## BaAg2Si (No. 160), lattice parameters set to BaCu2Si values
HSE06 results
density of states within about 0.2 eV of the Fermi energy: 0.493 states/eV per atom
average Fermi velocity: 5.391 10⁵ m/s

## LaZnSn2 (No. 11)
r²SCAN results
density of states within about 0.2 eV of the Fermi energy: 0.386 states/eV per atom

## SrCu (No. 166), (0001) plane strained biaxially by +1.5%
SCAN results
density of states within about 0.2 eV of the Fermi energy: 0.550 states/eV per atom
average Fermi velocity: 5.355 10⁵ m/s

## Fe2CoPt2Ni (No. 99)
WC results
density of states within about 0.2 eV of the Fermi energy: 1.067 states/eV per atom
degree of spin polarisation around E_F: -65.96 %
maximum atom-resolved spin moment: 2.895 μB

## Gd3SnS (No. 221)
LDA results
density of states within about 0.2 eV of the Fermi energy: 1.447 states/eV per atom
degree of spin polarisation around E_F: -52.11 %
maximum atom-resolved spin moment: 6.801 μB

## BaAu2AlSn (No. 129), under 2 GPa pressure
GGA-PBEsol results
density of states within about 0.2 eV of the Fermi energy: 0.557 states/eV per atom

## PdGeSi (P4/nmm)
r²SCAN results
density of states within about 0.2 eV of the Fermi energy: 0.312 states/eV per atom

## NiGe2 (No. 225)
GGA-PBEsol results
density of states within about 0.2 eV of the Fermi energy: 0.365 states/eV per atom
average Fermi velocity: 7.940 10⁵ m/s
modulus of rigidity (Hill average): 35.55 GPa
Hill-averaged Young's modulus: 97.49 GPa
C11: 170.9 GPa
C12: 103.6 GPa

## Ta2W3Mo2 (No. 166), (0001) plane strained biaxially by +2%
GGA-PBEsol results
density of states within about 0.2 eV of the Fermi energy: 0.419 states/eV per atom
elastic strain energy: 16.66 meV per atom
average in-plane stress (σ_xx + σ_yy)/2 (tensile > 0): 8.282 GPa

## Li3PuO4 (No. 139)
r²SCAN+SOC results
remark: doubtful
density of states within about 0.2 eV of the Fermi energy: 0.217 states/eV per atom

## AuHg4 (No. 87)
BEEF-vdW results
density of states within about 0.2 eV of the Fermi energy: 0.265 states/eV per atom

## NbPt7 (No. 225)
r²SCAN results
density of states within about 0.2 eV of the Fermi energy: 0.892 states/eV per atom

## Ba2Fe2Rh2As3P (No. 5), under 4.5 GPa pressure
r²SCAN results
density of states within about 0.2 eV of the Fermi energy: 0.444 states/eV per atom

## Re2VS4Te2 (No. 156)
optB88-vdW results
density of states within about 0.2 eV of the Fermi energy: 0.609 states/eV per atom
degree of spin polarisation around E_F: -12.09 %
maximum atom-resolved spin moment: 0.804 μB

## TaFeGa5 (No. 123)
revTPSS results
density of states within about 0.2 eV of the Fermi energy: 0.511 states/eV per atom

## PtCoGa (No. 12)
TM results
density of states within about 0.2 eV of the Fermi energy: 0.581 states/eV per atom
degree of spin polarisation around E_F: -47.60 %
maximum atom-resolved spin moment: 1.545 μB

## Ti7Sb (I4/mmm)
TASK results
density of states within about 0.2 eV of the Fermi energy: 0.957 states/eV per atom

## CoPd (No. 166), under 12 GPa pressure
GGA-PBEsol results
density of states within about 0.2 eV of the Fermi energy: 1.019 states/eV per atom
average Fermi velocity: 3.759 10⁵ m/s
degree of spin polarisation around E_F: -72.32 %
maximum atom-resolved spin moment: 1.839 μB
magnetocrystalline anisotropy K per atom (K > 0 for an easy axis): 0.125 meV per atom
MAE per unit volume (positive for easy-axis anisotropy): 1.655 MJ/m³
experimental value: CoPd (phase not stated) at ambient pressure: ordered moment = 1.97 μB (for Co, neutron diffraction)

## RuGe (No. 191)
GGA-PBEsol results
density of states within about 0.2 eV of the Fermi energy: 1.295 states/eV per atom
modulus of rigidity (Hill average): 34.82 GPa
Hill-averaged Young's modulus: 98.37 GPa
C11: 232.7 GPa
C12: 221.8 GPa
C13: 116.6 GPa

## LuNiC2 (No. 129)
HSE06 results
density of states within about 0.2 eV of the Fermi energy: 0.291 states/eV per atom

## Pr2CuN3 (No. 71)
GGA-PBEsol results
density of states within about 0.2 eV of the Fermi energy: 2.197 states/eV per atom
degree of spin polarisation around E_F: 90.52 %
maximum atom-resolved spin moment: 1.461 μB

## A15 Nb3Sn (Pm-3n)
r²SCAN+SOC results
density of states within about 0.2 eV of the Fermi energy: 1.378 states/eV per atom

## HfNi6Sb (No. 123)
N12 results
density of states within about 0.2 eV of the Fermi energy: 0.468 states/eV per atom

## Mo2Co3 (P3m1), at 12 GPa
GGA-PBEsol results
remark: doubtful
density of states within about 0.2 eV of the Fermi energy: 1.022 states/eV per atom
degree of spin polarisation around E_F: -14.66 %
maximum atom-resolved spin moment: 1.545 μB